Computed values

TaTiN (space group #157) / PBEsol / phonon-limited resistivity at 300 K: 56.9 μΩ cm
Pb2Sn2HgS5 (space group Cm), +1.5% biaxial strain in the (010) plane, other dimensions held / r2SCAN / lowest optical phonon at the zone centre (negative if imaginary): 23.83 cm⁻¹
Ga$_{3}$AlPAs$_{3}$ (space group #25), +1.5% biaxial strain in the (001) plane / revM06 / calculated smallest direct gap: 3.101 eV
B2 YRh (space group #221) / PBEsol / density: 8.236 g/cm³ / mean distance to the nearest neighbour: 2.929 Å / lattice constant a: 3.382 Å / mean distance from the Y site to its 8 nearest neighbours: 2.929 Å; vs measured: a = 3.41 Å (CsCl type, 298 K)